Simulation summary

Formula	System	Method	Remark	Result
amorphous mixed oxide of indium, gallium and zinc in the atomic proportions 2:3:1	O atom (bonded to 2 In and 1 Ga; 2.85 Å from the defect) at interstitial H (charge -1; as H on metal; nearest metals Ga at 1.7 Å, Zn at 1.7 Å, Ga at 2.5 Å, In at 3.5 Å and In at 3.6 Å)	LAK on r2SCAN geometries	such values missed their lab check; a learned potential made the glass; usually not the lowest form at this charge; includes a lasting rearrangement of the glass	¹⁷O NMR quadrupolar coupling parameter C_Q 4.82 MHz
amorphous mixed oxide of indium, gallium and zinc in the atomic proportions 1:4:1	O atom (bonded to 3 Ga; to 4 Ga without the defect; 3.66 Å from the defect) at an O vacancy holding two H (charge +2; as one H on metal and a hydroxyl; the missing O was bonded to 1 In, 1 Ga and 1 Zn; nearest metals Ga at 2.0 Å, In at 2.2 Å, Zn at 2.2 Å, Ga at 3.2 Å and Ga at 3.8 Å)	r2SCAN	such values missed their lab check; a learned potential made the glass	¹⁷O NMR quadrupolar coupling parameter C_Q 5.42 MHz; asymmetry parameter η of the electric field gradient tensor 0.49